Crystal & Case & Functional & Remark & Core-level C 1s binding-energy shift (relative to C bonded to H, C and N in gaseous IMe) [eV] & Initial-state part of the C 1s shift (relative to C bonded to H, C and N in gaseous IMe) [eV] & Final-state (screening) part of the C 1s shift (relative to C bonded to H, C and N in gaseous IMe) [eV] \\
\hline
amorphous SiO2 with 4.1 Si-CH3 per nm² & C atom (bonded to H, C and N; one of 2 alike) of intact adsorbed 1,3-dimethylimidazol-2-ylidene, coverage 0.69 per nm² & r2SCAN ΔSCF on r2SCAN+rVV10 geometries & not checked against measurements; one small patch, and a learned potential made the glass & 0.51 & 1.34 & -0.83 \\